- SnAlAgSe4 (space group I-4), P_Se, substituted fraction x = 1/20: GGA-PBEsol net spin magnetisation per cell 1 Bohr magnetons, max. atomic spin moment m_s 0.325 Bohr magnetons
- V2BaO6 (space group C222), Ti_V (site 1 of 2), substituted fraction x = 1/6: PBEsol+SOC net spin magnetisation per cell 0.999 Bohr magnetons, max. atomic spin moment m_s 0.409 Bohr magnetons, maximum absolute local orbital moment 0.003 Bohr magnetons
- MgZrAl (space group P-62m), (10-10) surface, 20.4 Å film: HSE (remark: doubtful: it includes the strain energy of another functional's geometry) surface energy 1.59 J/m2
- Ga2NAs (space group R3m), (11-20) slab, 5.4 Å thick layer: r²SCAN surface energy 0.52 J/m2
- Cd2SeTe (space group P4/nmm), (100) slab, 4.2 Å thick layer: sX-LDA calculated VBM–CBM gap 1.05 eV
- AlZnCu2Sc4 (space group R-3m), (11-20) slab, 7.0 Å thick layer: r²SCAN mean NN distance 2.751 angstrom, geometric slab thickness excluding atomic radii 5.228 angstrom, smallest interatomic separation 2.614 angstrom
- Mg2GeO4 (space group Pbam), (010) slab, 4.5 Å thick layer: HISS (remark: doubtful: it includes the strain energy of another functional's geometry) surface energy 1.60 J/m2
- Sc2N (space group P63mc): GGA-PBEsol C33 193.1 GPa, C44 28.08 GPa, Poisson's ratio (Voigt–Reuss–Hill average) 0.276, longitudinal acoustic velocity (polycrystalline average) 6.969 km/s, polycrystalline shear wave velocity 3.877 km/s, Debye temperature from elastic wave velocities 513.9 K
- Na2CdSnBr6 (space group R3), neutral Br vacancy (site 2 of 2), 30-atom cell, from the pure elements: r²SCAN E_f 3.21 eV
- CuAg3Co3Ir (space group P-4m2), Zn_Ir, substituted fraction x = 1/4: r²SCAN (remark: doubtful: it includes the strain energy of another functional's geometry) energy of substitution -1.07 eV
- InGaS2 (space group Cm), sheet, 1 layer: rev-vdW-DF2 cleavage energy E_cl 0.39 J/m2
- SnRu5Sc6 (space group C2/m), W_Sc (9-fold site), substituted fraction x = 1/12: r²SCAN energy of substitution 1.37 eV
- Rb2KRhCl6 (space group P-3m1): mTASK calculated VBM–CBM gap 2.67 eV
- NiV2Si2 (space group C2/m): DFT-LDA electronic density of states near the Fermi level (within about 0.4 eV) 0.672 states/eV per atom
- Tl3Sr (space group Pm-3m): r2SCAN+SOC electronic density of states near the Fermi level (within about 0.2 eV) 0.524 states/eV per atom, average electron speed at the Fermi level 7.123 10⁵ m/s
- PoSe3 (space group Im-3m), Ag_Po, substituted fraction x = 1/16: r²SCAN (remark: doubtful: the k-mesh, or the interpolation on it, may be too coarse) electronic density of states near the Fermi level (within about 0.4 eV) 0.435 states/eV per atom
- RhLiSe2 (space group P-3m1): r²SCAN median of the energy distribution of optical transitions 2.438 eV
- B2CS (space group I-42d): GGA-PBEsol Debye temperature from elastic wave velocities 1323 K
- Cr4WHf (space group F-43m), Ti_Cr, substituted fraction x = 1/16: GGA-PBEsol energy of substitution -0.09 eV
- YAcNa2S4 (space group P2/m), V_Ac^{0}, 32-atom supercell: GGA-PBEsol net spin magnetisation per cell 2.999 Bohr magnetons, max. atomic spin moment m_s 0.347 Bohr magnetons
- CuCd2GaS4 (space group I-42m): HSE cell volume per atom 22.1 Å³ per atom
- Mo3TiS7Se (space group Pm): HSE06+D3(BJ) electronic density of states near the Fermi level (within about 0.4 eV) 0.180 states/eV per atom
- Ag3SiTe4 (space group Pmn21): GGA-PBEsol electronic density of states near the Fermi level (within about 0.4 eV) 0.485 states/eV per atom
- Mg3Ir2Ag, (110) film, about 11 Å thick (on the ordered crystal's own axes): HISS electronic density of states near the Fermi level (within about 0.2 eV) 0.241 states/eV per atom
- TaCu5 (space group P4/mmm), (101) surface, 7.8 Å film: MACE-MPA-0 (machine-learned potential) surface energy 1.57 J/m2
- Cu3Ni3S8 (space group R-3m), Au_Cu (6-fold site), substituted fraction x = 1/6: rev-vdW-DF2 (remark: doubtful: it includes the strain energy of another functional's geometry) energy of substitution 0.69 eV
- RuRb2Cl5Br (space group I4mm), (100) slab, 14.1 Å thick layer: GGA-PBEsol work function Φ 5.81 eV
- Sn2ZnPt9 (space group P4/mmm), Pb_Sn, substituted fraction x = 1/8: GGA-PBEsol electronic density of states near the Fermi level (within about 0.4 eV) 0.533 states/eV per atom
- UIrSi3 (space group I4mm), neutral U vacancy, 25-atom cell, from the pure elements: optB86b-vdW (remark: doubtful: it includes the strain energy of another functional's geometry) E_f 2.37 eV
- Ga2AlZr6N3 (space group C2/m): MS1 cell volume per atom 16.2 Å³ per atom
- AuNiCa2N (space group P4/mmm): r²SCAN a 5.002 angstrom, length of lattice vector c 3.591 angstrom
- In7Au2Ba3 (space group R-3m): GGA-PBEsol C33 81.90 GPa, C44 29.47 GPa, Poisson's ratio (Voigt–Reuss–Hill average) 0.270